Simulation summary

formula	space group	functional	volume [Å³/atom]
Mg2Cu3Ge	P63/mmc	r2SCAN	14.5